First-principles data

B3LYP-D4/C-PCM run on Si-H bond oxidation by H2SO5 in aqueous solution (Si cluster model Si(SiH3)3-H), 3 further explicit waters, etchant at 1 mol/L, its parts already together, one-step oxidation (remark: this method missed its lab check; B3LYP-D4 and ωB97M-V disagree, so the saddle may be misplaced) finished: Gibbs free energy at 25 °C of the upper point relative to the lower point (points taken from the ωB97M-V barrier) = 99.7 kJ/mol
B3LYP-D4/C-PCM run on aqueous reaction Si(OH)3-NH2 + H3PO4 + H3O⁺ (Si–N cleavage, silicon nitride cluster model), 3 further explicit waters, etchant at 1 mol/L, its parts already together, associative path (remark: this method missed its lab check; ωB97M-V's Si-N barriers are far below those from measured etch rates) finished: Gibbs free energy at 25 °C of the upper point relative to the lower point (points taken from the ωB97M-V barrier) = 11.8 kJ/mol
B3LYP-D4/C-PCM run on aqueous cleavage of the Si-Ge bond of Si(OSiH3)2(GeH3)-GeH3 (a cluster model of SiGe under its native oxide) by F⁻, 3 further explicit waters, etchant at 1 mol/L, associative path (remark: this method missed its lab check; rough, as its top isn't a saddle; ωB97M-V's barriers for Ge and SiGe are far above those from measured etch rates) finished: Gibbs free energy at 25 °C of the upper point relative to the lower point (points taken from the ωB97M-V barrier) = 42.5 kJ/mol
B3LYP-D4/C-PCM run on the aqueous cleavage of the Ge-Sn bond of GeF3-SnH3 (a cluster model of GeSn) by HF, 3 further explicit waters, etchant at 1 mol/L, associative path (remark: this method missed its lab check) finished: Gibbs free energy at 25 °C of the upper point relative to the lower point (points taken from the ωB97M-V barrier) = 216.3 kJ/mol
B3LYP-D4/C-PCM run on the aqueous oxidation of the Ge-H bond of Ge(GeH3)2(OH)-H (a cluster model of germanium) by H2O2, 3 further explicit waters, etchant at 1 mol/L, one-step oxidation (remark: this method missed its lab check; B3LYP-D4 and ωB97M-V disagree, so the saddle may be misplaced; ωB97M-V's barriers for Ge and SiGe are far above those from measured etch rates) finished: Gibbs free energy at 25 °C of the upper point relative to the lower point (points taken from the ωB97M-V barrier) = 109.0 kJ/mol
B3LYP-D4/C-PCM run on the aqueous cleavage of the Si-O bond of Si(NH2)2(OH)-OSiH3 (a cluster model of silicon oxynitride) by HF with H3O⁺, 3 further explicit waters, etchant at 1 mol/L, its parts already together, associative path (remark: this method missed its lab check; probably overstates the barrier, as another protonated group would leave first) finished: Gibbs free energy at 25 °C of the upper point relative to the lower point (points taken from the ωB97M-V barrier) = 36.3 kJ/mol
B3LYP-D4/C-PCM run on splitting of the Si–O linkage of Si(NHSiH3)(OSiH3)(OH)-OSiH3 (a molecular model of silicon oxynitride) by a molecule of H3PO4 in aqueous media, 3 further explicit waters, etchant at 1 mol/L, associative path (remark: this method missed its lab check) finished: Gibbs free energy at 25 °C of the upper point relative to the lower point (points taken from the ωB97M-V barrier) = 54.4 kJ/mol
B3LYP-D4/C-PCM run on acid-assisted Si–Cl hydrolysis of Si(OH)3-Cl in water (acid: H3O⁺), 3 further explicit waters, etchant at 1 mol/L, associative path (remark: this method missed its lab check; probably too high, as the hydronium must stay beside the bond) finished: Gibbs free energy at 25 °C of the upper point relative to the lower point (points taken from the ωB97M-V barrier) = 69.0 kJ/mol
B3LYP-D4/C-PCM run on cleavage of the Si-O bond in Si(SiH3)3-OH (Si cluster model) by aqueous H3PO4, 3 further explicit waters, etchant at 1 mol/L, direct path with no adduct (remark: this method missed its lab check) finished: Gibbs free energy at 25 °C of the upper point relative to the lower point (points taken from the ωB97M-V barrier) = 64.3 kJ/mol
B3LYP-D4/C-PCM run on aqueous cleavage of the Si-O bond of Si(OH)3-OAl(OH)3⁻ (a cluster model of a silicate of Al) by F⁻, 3 further explicit waters, etchant at 1 mol/L, associative path (remark: this method missed its lab check; continuum solvation is poor at so high a charge; the metal has fewer neighbors than in many solids, so may react far more easily than its film; the metal may hold too few waters; forms with a further bridge, which can be much lower, were left out) finished: Gibbs free energy at 25 °C of the upper point relative to the lower point (points taken from the ωB97M-V barrier) = 104.1 kJ/mol
B3LYP-D4/C-PCM run on Ge–Ge bond cleavage in Ge(SiH3)2(OH)-GeH3 (SiGe cluster model) by H2O in aqueous solution, 3 further explicit waters, in pure water, associative path (remark: this method missed its lab check; ωB97M-V's barriers for Ge and SiGe are far above those from measured etch rates) finished: Gibbs free energy at 25 °C of the upper point relative to the lower point (points taken from the ωB97M-V barrier) = 149.9 kJ/mol
B3LYP-D4/C-PCM run on aqueous cleavage of the Si-O bond of SiF3-OSiH3 (a cluster model of SiO2) by water (helped by NH4⁺), 3 further explicit waters, etchant at 1 mol/L, associative path (remark: this method missed its lab check) finished: Gibbs free energy at 25 °C of the upper point relative to the lower point (points taken from the ωB97M-V barrier) = 40.7 kJ/mol
B3LYP-D4/C-PCM run on oxidation of the Ge–Si bond in Ge(SiH3)(OH)2-SiH3 (a cluster model of SiGe) by aqueous H2O2 in the presence of H3O⁺, 3 further explicit waters, etchant at 1 mol/L, its parts already together, multistep oxidation (remark: this method missed its lab check; ωB97M-V's barriers for Ge and SiGe are far above those from measured etch rates) finished: Gibbs free energy at 25 °C of the upper point relative to the lower point (points taken from the ωB97M-V barrier) = 74.4 kJ/mol
B3LYP-D4/C-PCM run on the aqueous cleavage of the Ga-As bond of Ga(OH)2(H2O)-AsH2 (a cluster model of GaAs) by H3PO4, 3 further explicit waters, etchant at 1 mol/L, a path on which the metal first binds the new group (remark: this method missed its lab check; the metal has fewer neighbors than in many solids, so may react far more easily than its film; the metal may hold too few waters; ωB97M-V's barriers on metals are below measured ones) finished: Gibbs free energy at 25 °C of the upper point relative to the lower point (points taken from the ωB97M-V barrier) = 65.8 kJ/mol
B3LYP-D4/C-PCM run on Si(GeH3)2(OH)-SiH3/OH⁻ etch reaction (SiGe cluster model, Si-Si bond breaking, aqueous), 3 further explicit waters, etchant at 1 mol/L, associative path (remark: this method missed its lab check) finished: Gibbs free energy at 25 °C of the upper point relative to the lower point (points taken from the ωB97M-V barrier) = 68.6 kJ/mol
B3LYP-D4/C-PCM run on Si–N bond scission by aqueous HF/CH3COOH in the SiN_x model cluster Si(NHSiH3)3-NH2, 3 further explicit waters, etchant at 1 mol/L, its parts already together, associative path (remark: this method missed its lab check; ωB97M-V's Si-N barriers are far below those from measured etch rates) finished: Gibbs free energy at 25 °C of the upper point relative to the lower point (points taken from the ωB97M-V barrier) = 22.9 kJ/mol